Simulation summary

With r2SCAN meta-GGA, we obtain for a Rb<sub>2</sub>CaSn<sub>2</sub>Se<sub>4</sub>(010) slab [C2/m, monoclinic] (6.2 Å slab) (remark: doubtful: the cell's symmetry or starting geometry may have kept it from a lower structure) an electron affinity of 2.7 eV.
With rSCAN, we obtain for a RbSrSb(100) slab [P4/nmm, tetragonal] (8.4 Å slab) an electron affinity of 2.6 eV.
With HSEsol, we obtain for the (11-20) surface of LiLuTe2 [P-3m1] (8.4 Å film) an electron affinity of 3.4 eV.
With r2SCAN meta-GGA, we obtain for the (100) surface of MgZn2Se2Te [Imm2] (4.1 Å film) an electron affinity of 2.9 eV.
With HISS, we obtain for a slab cut parallel to the (11-20) plane of KCuTe (~11 Å thick, indexed on the ordered crystal's axes, outermost K replaced by Rb) an electron affinity of 1.9 eV.
Calculations on a Ba<sub>2</sub>SrAl<sub>2</sub>As<sub>4</sub>(010) slab [C2/m, monoclinic] (4.2 Å slab) with DFT (PBEsol) yield an electron affinity of 2.1 eV.
With DFT (PBEsol), we obtain for the (010) surface of Mg2SiO4 [Fddd] (7.0 Å film) an electron affinity of 3.8 eV.
Calculations on an isolated sheet of Cu<sub>2</sub>TeBr<sub>6</sub> [R-3, rhombohedral] (layer count 1) with r2SCAN+D3(BJ) yield an electron affinity of 4.5 eV.